DFT results

intermetallic V2FeIr9 (P4/mmm) / HSEsol (remark: not the ground state) / calculated band gap 0.00 eV
tantalum disilicide (TaSi2) (Pnma) / r2SCAN meta-GGA / electronic density of states near the Fermi level (within about 0.4 eV) 0.374 states/eV per atom
Lu2NBi (P4/nmm) / HSE06 hybrid DFT / formation enthalpy -1.38 eV per atom
SrPtO3 (strontium platinum oxide) (Imma) / HSEsol / calculated minimum vertical band gap 1.388 eV
germyl chloride (GeH3Cl) (Cmc2_1) / HSE06+D3 / calculated minimum vertical band gap 6.283 eV
HfPt2Se5Te (P3m1), on the lattice of VPt2Se5Te / DFT (PBEsol) / electronic density of states near the Fermi level (within about 0.2 eV) 0.190 states/eV per atom
Co3Pd2Ge3 (cobalt palladium germanide) (P3m1) / HSE06 hybrid DFT / calculated band gap 0.00 eV
Cd3S2Te (Cm) / HSE06 hybrid DFT / effective mass of electrons 0.14 m_0
YZr4TiGe4 (yttrium zirconium titanium germanide) (P4/m) / SevenNet-l3i5 (machine-learned potential) / elastic constant C44 50.65 GPa / isotropic Poisson ratio (VRH) 0.330 / longitudinal wave velocity of the polycrystalline aggregate 5.251 km/s / shear sound speed (polycrystalline) 2.647 km/s / Debye temperature from elastic constants 325.5 K
MoPd5 (P-62m) / EAM (force field) (remark: without LO-TO splitting) / highest-frequency Γ mode without LO–TO splitting 198 1/cm
CrMoAs2 (chromium molybdenum arsenide) (Pmc2_1), P = 8 GPa / r2SCAN-L / electronic density of states near the Fermi level (within about 0.2 eV) 0.751 states/eV per atom
MgZn7Se8 (magnesium zinc selenide) (I-42m) / r2SCAN meta-GGA / volume 23.1 A^3/atom
Mg2Hg2STe3 (P3m1) / r2SCAN meta-GGA / mass density 5.598 g cm⁻³ / avg. NN distance r_NN 2.690 Å / a-axis length 4.502 Å / unit-cell edge length c 14.62 Å / average nearest-neighbor distance at the 4-coordinate Mg site 2.739 Å
YMn2C2 (yttrium manganese carbide) (I4/mmm), (100)-layered antiferromagnetic order / DFT-LDA / net magnetization 0.00 μB per atom
Ag3Mn3VS8 (silver manganese vanadium sulfide) (R-3m), using the Ag3Mn3VSe8 cell parameters / DFT-LDA / net magnetization 0.87 μB per atom
NaLiGeTeO6 (R3), +1% biaxial strain in the (0001) plane / r2SCAN meta-GGA / volume 11.6 A^3/atom